DFT results

| Compound | System | Theory | r(In–O_leaving) [angstrom] | abs(ν_imag) [1/cm] | Bond-forming In–F distance [angstrom] | Angle between the forming bond and the leaving-group bond [degrees] |
|---|---|---|---|---|---|---|
| first transition state in In2O3 etching by aqueous HF with H3O⁺, modeled as In-O bond breaking in the InCl2(H2O)-OIn(OH)2(H2O) cluster | 3 further explicit waters, etchant at 1 mol/L, its parts already together, a path on which the metal first binds the new group; at this point: In-F forms | B3LYP-D4/C-PCM | 2.122 | 98 | 2.830 | 75 |